Calculated properties

A substitutional Se impurity at the N site (Se_N) in w-AlN (charge 0, spin 1/2, about Cs symmetry, nucleus: Al with 3 N at 1.88 to 1.89 Å, 1 Se at 2.36 Å and 2 Al at 2.62 to 2.64 Å, with the most spin) was studied in DD-PBE0 on HSE06 geometries (remark: rough, as it's sensitive to the k-mesh), where its quadrupole coupling constant CQ(²⁷Al) equals 3.73 MHz.